DFT results

monoclinic ZrO2 in P21/c, F on O's site next to F on O's site, charge +1, spin 1/2, on the O site with 3 Zr at a mean 2.09 Å and the O site with 3 Zr at a mean 2.09 Å, about C1 symmetry, nucleus: Zr with 7 O at 2.07 to 2.30 Å, 3.33 Å from the atom with the most spin by DD-PBE0 on HSE06 geometries (remark: hardly checked against measurements for such a metal; much of the isotropic part may be the PAW potential's error; the isotropic part is numerically unsure by about 3 MHz; the orbital term is left out, and may be large; the isotropic part lacks core polarization) => ⁹¹Zr isotropic hyperfine coupling constant 10.6 MHz